Simulation summary

## wurtzite AlN in P63mc, N vacancy complexed with substitutional Ge on the Al site, charge +1, spin 1/2, about Cs symmetry, nucleus: N with 3 Al at 1.90 to 1.92 Å and 1 Ge at 1.93 Å, 1.93 Å from the atom with the most spin, mean of 2 alike
r2SCAN on HSE06 geometries results
¹⁴N nuclear quadrupole coupling constant: 1.80 MHz
spin-up minus spin-down electron count in the atom's Voronoi cell: 0.049 electrons